We ran HSE06+SOC on the junction between Cd0.4375Mg0.5625S0.875Se0.125 and Mg0.5625Cd0.4375S grown on GaAs(001) and found that its CBO (second layer relative to the first layer) is 0.027 eV, its VBO (first layer relative to the second layer) is 0.162 eV, its calculated band gap Eg of the first layer is 3.067 eV and its calculated band gap Eg of the second layer is 3.256 eV. We ran r²SCAN+rVV10 on Bi(0001) bonded to NaCl(001) (rock salt type) (remark: this method failed a lab check: a work of adhesion's change between two substrates) and found that its work of separation is 0.21 J m-2, its effective work of adhesion min(W_sep, 2γ_metal) is 0.21 J m-2 and its contact angle θ is 110 degrees. We ran r²SCAN+rVV10 with HSE06 band edges on tetragonal CdGeAs2(100) grown on tetragonal MgSiAs2(001), fit 3 (remark: not checked against measurements) and found that its VBO (film relative to the substrate) is 0.47 eV and its CBO (film relative to the substrate) is -0.83 eV. When cubic RbMnF3(111) grown on orthorhombic Cu2CdSiS4(110) is calculated with r²SCAN+rVV10 with HSE06 band edges, the VBO (film relative to the substrate) is -1.64 eV and the CBO (film relative to the substrate) is 1.49 eV. When rhombohedral InBO3(10-11) on an orthorhombic SrCaSn(100) substrate is calculated with r²SCAN+rVV10, the work of separation is 1.80 J m-2, the shortest film–substrate distance is 2.37 Å and the potential step due to the interface dipole is 1.57 eV. When AuZr on amorphous HfO2 is calculated with r2SCAN meta-GGA (remark: a learned potential made the glass; this method failed a lab check: effective work function on HfO₂), the effective work function is 3.618 eV. We ran r²SCAN+rVV10 with HSE06 band edges on CuPd(110) bonded to ZrSiO4(100) (zircon type) and found that its n-SBH is 2.28 eV. When cubic TaC(100) on an orthorhombic BaTiO3(100) substrate is calculated with r²SCAN+rVV10, the shortest film–substrate distance is 2.05 Å and the potential step due to the interface dipole is -0.52 eV. When cubic ZnS(110) grown on cubic CaF2(110) is calculated with r²SCAN+rVV10 with HSE06 band edges, the VBO (film relative to the substrate) is 3.96 eV and the CBO (film relative to the substrate) is -2.13 eV. When tetragonal CuAlTe2(110) on a tetragonal CuInSe2(110) substrate is calculated with r²SCAN+rVV10, the work of separation is 1.09 J m-2, the shortest cross-interface distance d_min is 2.38 Å and the interface dipole barrier is -0.05 eV. We ran r2SCAN meta-GGA on the NiSi2/3C-SiC(001) contact and found that its interfacial energy σ is 1.59 J m-2. We ran r²SCAN+rVV10 on tetragonal WSi2(001) on a tetragonal YSi2(001) substrate and found that its work of separation is 2.58 J m-2, its shortest film–substrate distance is 2.28 Å and its Φ(film) − Φ(substrate) is 0.12 eV. We ran r²SCAN+rVV10 with HSE06 band edges on rhombohedral BiFeO3(11-20) grown on cubic Cu3NbS4(110) and found that its VBO (film relative to the substrate) is -1.39 eV and its CBO (film relative to the substrate) is -0.59 eV. When orthorhombic Ag2O3(010) on a tetragonal InGaAs2(100) [zincblende (110)] substrate is calculated with r²SCAN+rVV10, the work of separation is 3.93 J m-2, the shortest film–substrate distance is 1.68 Å and the potential step due to the interface dipole is 1.21 eV. We ran r²SCAN+rVV10 on monoclinic TaAs2(100) on a cubic Na2S(111) substrate and found that its shortest film–substrate distance is 2.62 Å and its potential step due to the interface dipole is 2.77 eV. When a monoclinic MoTe2(001)/monoclinic Y2SiO5(10-1) Schottky contact is calculated with r²SCAN+rVV10 with HSE06 band edges (remark: this method failed a lab check: a barrier's change between two metals on one substrate), the n-SBH is 3.70 eV and the p-SBH is 2.86 eV. We ran r²SCAN+rVV10 with HSE06 band edges on cubic LaAlO3(110) grown on tetragonal CdZnTe2(100) [zincblende (110)] and found that its VBO (film relative to the substrate) is -3.00 eV and its CBO (film relative to the substrate) is 0.34 eV. We ran r²SCAN+rVV10 on P63/mmc MoS2(0001) on I4/mcm SrS2(112) and found that its work of separation is 0.43 J m-2, its shortest film–substrate distance is 2.97 Å and its potential step due to the interface dipole is 0.75 eV. We ran dielectric-dependent PBE0 on amorphous Al0.9Nb0.1O1.6 on GaN (remark: a learned potential made the glass) and found that its calculated Eg,ins is 6.923 eV. We ran r²SCAN+rVV10 with HSE06 band edges on an orthorhombic CuSe2(010)/cubic Mg2Ge(110) Schottky contact (remark: this method failed a lab check: a barrier's change between two metals on one substrate) and found that its n-SBH is 0.51 eV and its p-SBH is -0.09 eV. When hexagonal Nb5N6(10-12) on a rhombohedral AlF3(01-12) substrate is calculated with r²SCAN+rVV10, the shortest film–substrate distance is 1.95 Å and the potential step due to the interface dipole is -2.48 eV. When the HfSi2/ZnSe(110) contact is calculated with r2SCAN meta-GGA, the interfacial energy σ is 0.52 J m-2. When Ti5Si3(0001)/Si0.5Ge0.5(111) interface with C substituted for Ge or Si (1.88×10¹⁴/cm²) is calculated with r2SCAN meta-GGA (remark: another sort of site lies lower; the contact is strongly strained; a lone dopant may differ; an idealized interface; this method failed its lab check), the energy of segregation to the interface from within Si0.5Ge0.5 is -2.94 eV, the energy of segregation to the interface from within Ti5Si3 is -3.37 eV and the partition energy in Ti5Si3 relative to Si0.5Ge0.5 is 0.43 eV. When Zr in place of Ni at the interface of NiSi(101) on Si(111) (1.95×10¹⁴ per cm²) is calculated with r2SCAN meta-GGA (remark: another sort of site lies lower; a lone dopant may differ; an idealized interface; this method failed its lab check), the relative energy when substituting for Si in the bulk-like region of Si (main interface site = 0) is 3.19 eV, the E(interstitial in Si interior) − E(main interface site) is 3.15 eV, the E_rel (Ni site, NiSi atomic layer 2, main interface site = 0) is 0.00 eV, the dopant energy on the Ni sublattice deep inside NiSi, relative to the primary interface site is 2.29 eV and the dopant energy on the Si sublattice deep inside NiSi, relative to the primary interface site is 1.52 eV. When tetragonal ZnF2(100) on a cubic FeSi(100) substrate is calculated with r²SCAN+rVV10, the work of separation is 1.01 J m-2, the shortest film–substrate distance is 1.70 Å and the potential step due to the interface dipole is 1.65 eV. When a two-layer As2PO5(OH) slab is calculated with r²SCAN+rVV10, the work of separation is 0.201 J m-2, the in-plane interlayer spring constant per unit area (k∥) is 17.4 GPa/nm and the vdW gap between facing atomic planes is 1.589 Å. When the MnSc/a-Al2O3 interface is calculated with r²SCAN with HSE06 band edges (remark: a learned potential made the glass; doubtful), the p-SBH is 5.01 eV. When the Ni3Si/Ge(111) contact is calculated with r²SCAN with HSE06 band edges, the n-SBH is 0.64 eV and the p-SBH is 0.01 eV. When O as an interstitial at the interface of Al(001) on Ge(001) (1.55×10¹⁴ per cm²) is calculated with r2SCAN meta-GGA (remark: an idealized interface; this method failed its lab check), the n-type Schottky barrier height is 0.19 eV and the hole barrier height is 0.16 eV. When Pb(111) bonded to AlN(11−20) (wurtzite type) is calculated with r²SCAN+rVV10, the vertical distance across the interface is 2.49 Å. When the Ti3SiC2/GaN(000-1) contact is calculated with r²SCAN with HSE06 band edges (remark: this method failed its lab check), the n-SBH is 0.28 eV and the p-SBH is 2.87 eV. In experiments on Ti3SiC2 on GaN, the Schottky barrier for holes is 0.7 eV (p-type; sputtered Ti-Si-C film annealed at 1073 K to form Ti3SiC2, current-voltage). When the junction between AlP0.1875As0.8125 and Ga0.5625In0.4375P grown on GaAs(001) is calculated with HSE06+SOC, the CBO (second layer relative to the first layer) is 0.155 eV, the VBO (first layer relative to the second layer) is -0.159 eV, the calculated band gap Eg of the first layer is 1.959 eV and the calculated band gap Eg of the second layer is 1.955 eV.